optB88-vdW//rev-vdW-DF2 predicts that the reaction Ti(CH3)(Cp)* → Ti(CH3)* + (Cp)* on Si/Ti-terminated Ti5Si3(0001) (remark: this method puts whole depositions too far uphill; the program warned about an electronic state) has a reaction energy (each species adsorbed separately) of 0.28 eV. RPBE predicts that hafnium carbide [Fm-3m] (tensile loading in the [100] direction, uniaxial stress state) (remark: past the first instability in r2SCAN) has a true tensile stress (at 25% tensile strain) of 29.2 GPa. HSE06 predicts that an Al dopant on a Hf site adjacent to a Nb dopant on a Hf site in monoclinic hafnium oxide [P21/c] (charge +1, spin 1/2, about C1 symmetry, nucleus: O with 3 Hf at 2.03 to 2.16 Å, 2.94 Å from the atom with the most spin) (remark: a lower, rearranged state exists) has a principal ¹⁷O hyperfine value (smallest in size) of 0.36 MHz, a principal ¹⁷O hyperfine value (middle in size) of 0.60 MHz, a principal ¹⁷O hyperfine value (largest in size) of -11.2 MHz and a core-polarization part of the isotropic ¹⁷O hyperfine coupling of 3.11 MHz. r2SCAN+rVV10 predicts that the etch step CF3I(g) → CF2 (on 1 Ga) + F (on 1 Ga) + I (on 1 P) (CF3I breaking its C-I bond) on bare GaP(110) (1.25 nm² cell) has a zero-point correction to the activation barrier (from the adsorbed state) of -0.08 eV, a zero-point correction to the transition-state energy (relative to the separated reactants) of -0.07 eV, a zero-point correction to the adsorption energy before reaction of 0.01 eV and a zero-point correction to the reaction energy (from the separated reactants to the product) of -0.04 eV. LAK on r2SCAN geometries predicts that a Ga atom (bonded to 4 O; 3.17 Å from the defect) at an O vacancy with two H 2.2 and 4.7 Å away (charge +2; as one H on metal and a hydroxyl; the missing O was bonded to 2 In, 1 Ga and 1 Zn; the metals nearest to the vacant site are Zn at 2.0 Å, Ga at 2.1 Å, In at 2.5 Å, In at 2.9 Å and Ga at 3.2 Å) in amorphous 1:2:1 indium-gallium-zinc oxide (remark: such values missed their lab check; a learned potential made the glass) has a quadrupole coupling C_Q of ⁷¹Ga of -21.3 MHz. HSE06 gives S-decorated O vacancy near the interface of amorphous HfO2 on amorphous InGa3Zn2O8 (0.2 Å into the a-HfO2 from interface 1) (remark: one site in one model; shallow levels aren't counted; the passivant doesn't stay bonded at the defect; the defect moves or rebonds away from this site; includes a wider rearrangement of the stack; a more oxidized form may be more stable) a stable charge with the Fermi level at the VBM of amorphous InGa3Zn2O8 of 6 e. r2SCAN+rVV10 predicts that the reaction Ga* + F* + H(Me2amd)(g) → Ga(Me2amd)* + HF(g) (Me2amd = N,N'-dimethylacetamidinate) at a top Ga atom (originally bonded to 3 N and 3 F) on GaN(0001) with F:Ga(top) = 3:4 (cell area 1.40 nm²) (remark: not checked against measurements; the polar slab has an unscreened field) has a reaction energy of the ligand's uptake of -1.99 eV. binary-encounter-Bethe (BEB) theory on Hartree-Fock orbitals with an ωB97M-V threshold gives gaseous Ti(OMe)4(OMe2) (name: (dimethyl ether)tetramethoxotitanium) (remark: not checked against measurements) an electron-impact ionization rate coefficient (Maxwellian electrons, kT = 2 eV) of 3.7e-16 m³/s, an electron-impact ionization rate coefficient (Maxwellian electrons, kT = 3 eV) of 3.5e-15 m³/s, an electron-impact ionization rate coefficient (Maxwellian electrons, kT = 5 eV) of 2.7e-14 m³/s and an electron-impact ionization rate coefficient (Maxwellian electrons, kT = 10 eV) of 1.6e-13 m³/s. HSE06 predicts that Si on the Hf site adjacent to Si on the Hf site in zircon-type hafnium silicate (charge +1, spin 1/2, about C1 symmetry, nucleus: Si with 4 O at 1.59 to 1.68 Å, part of the defect, 3.97 Å from the atom with the most spin) has a net spin on the atom (in its Voronoi cell) of 0.000 electrons. r2SCAN-D4/SMD//B3LYP-D4 gives the aqueous cleavage of the Si-Si bond of SiH3-SiH3 (a cluster model of silicon) by F⁻ (microsolvated by 4 extra waters, 1 mol/L etchant, associative route) (remark: this method missed its lab check; rough, as its top isn't a saddle) a Gibbs energy barrier at 25 °C (largest rise from the reactants or any minimum reached first) of 89.7 kJ/mol and a log10 of the Eyring rate per bond in s⁻¹ (25 °C, 1 mol/L of etchant) of -2.9. ωB97M-V/C-PCM//B3LYP-D4 gives the aqueous cleavage of the Si-N bond of SiCl(OH)2-NHSiH3 (a cluster model of nitride with leftover Cl) by H3PO4 with H3O⁺ (3 extra explicit H2O, [preassociated etchant] = 1 M, associative mechanism) (remark: this method missed its lab check; ωB97M-V's Si-N barriers are far below those from measured etch rates) a Gibbs energy barrier at 25 °C (largest rise from the reactants or any minimum reached first) of 39.7 kJ/mol and a log10 of the Eyring rate per bond in s⁻¹ (25 °C, 1 mol/L of preassociated etchant) of 5.8. optB86b-vdW on r2SCAN geometries predicts that a Si dopant on a Nb site in niobium carbide [Fm-3m] (remark: not checked against measurements) has a solution energy (against bulk Si and bulk Nb) of 3.33 eV. PBEsol on HSE06 geometries predicts that a Cl dopant on a C site adjacent to a P dopant on a C site in 4H-silicon carbide [P63mc] (4H polytype, charge -1, spin 1/2, on the hexagonal site of C and the quasi-cubic site of C, about C1 symmetry, nucleus: C with 4 Si at 1.87 to 1.89 Å, 4.42 Å from the atom with the most spin) (remark: probably depends on the cell's size) has an isotropic ¹³C hyperfine coupling a of 21.8 MHz, an axial ¹³C hyperfine coupling b (A∥ = a + 2b) of 1.19 MHz and a net spin on the atom (in its Voronoi cell) of 0.013 electrons. HSE06 ΔSCF predicts that an added Si atom (bonded to 3 N at 1.76 to 1.79 Å and 1 Si at 2.40 Å; 6.6 Å into the amorphous Si3N4 from the interface) at interstitial Si (charge 0; 6.6 Å into the amorphous Si3N4 from the interface) in a stack of SiO2 with an underlying Si3N4 layer (remark: atoms' shifts narrowly missed their lab check; one small model of the interface; includes a wider rearrangement of the stack; a bond of the stack has broken; the frozen core made Si's shifts 12% too large in test molecules) has a core-level Si 2p binding-energy shift (relative to the mean line inside the amorphous Si3N4 without the defect) of -1.42 eV. binary-encounter-Bethe (BEB) theory on G0W0 levels//ωB97X-D3(BJ) gives gaseous SiCl3(Me-amd) (name: trichloro(N,N'-dimethylacetamidinato)silane) (remark: not checked against measurements) a total electron-impact ionization cross section at 70 eV of 28.4 Å², a total electron-impact ionization cross section at 100 eV of 27.4 Å², a total electron-impact ionization cross section at 200 eV of 21.4 Å², a total electron-impact ionization cross section at 500 eV of 12.4 Å² and a total electron-impact ionization cross section at 1000 eV of 7.46 Å². rev-vdW-DF2 gives the band of the symmetric Si-C stretch of CH3 bonded to Si (mixed with the symmetric Si-O stretch of O bonded to two Si; one mode per cell) at the reacting site before the step O-SiMe3* + MgCp2 → O-Mg(C5H5)* + Si(C5H5)Me3 (earlier: SiMe3(NMe2) binds at O-H and loses NMe2 as HNMe2) on α-cristobalite SiO2(101) with 4.9 single silanols per nm² (1.6 nm² cell) (remark: such values missed their lab check in r2SCAN+rVV10; less sure, as it couples to atoms that were held) a harmonic wavenumber of 579 cm-1.